compound & method & remark & thermochemical threshold energy at 0 K [eV] \\
\hline
gas-phase dipolar dissociation e⁻ + Ru(C2H4)(CO)2 → Ru(CO)2⁻ + C2H4⁺ + e⁻ & r2SCAN-D4//ωB97X-D3(BJ) & not checked against measurements & 10.40 \\
gas-phase dissociative ionization e⁻ + Al(NMe2) → Al + NMe2⁺ + 2 e⁻ & PBE0-D3(BJ)//ωB97X-D3(BJ) & not checked against measurements; a ground state's spin is unsure; the ion is taken intact, though it has a lower isomer & 12.28 \\
dissociative electron attachment to gas-phase HfOCl yielding HfO⁻ + Cl & CCSD(T)//ωB97X-D3(BJ) & not checked against measurements & 3.54 \\
gas-phase dissociative electron attachment e⁻ + TiCp(NH2)2 → Ti(NH2)2 + Cp⁻ & r2SCAN-D4//ωB97X-D3(BJ) & not checked against measurements & 2.41 \\